First-principles data

At the mBEEF level, Ga2Al4AsSb5 (P3m1) shows a m_e* of 0.08 m_0.